First-principles data

crystal & system & method & binding energy from the valence band top [eV] \\
\hline
orthorhombic zirconium(IV) nitride & N 1s & HSE06 hybrid DFT & 394.24 \\